Calculated properties

RbBS3 (P2_1/c); r²SCAN; mean phonon frequency (Rb): 61 cm-1; mean phonon frequency (B): 611 cm-1; mean phonon frequency (S): 266 cm-1
InSnAsSe (P3m1); r²SCAN and r²SCAN+rVV10; highest polar longitudinal frequency: 232 cm-1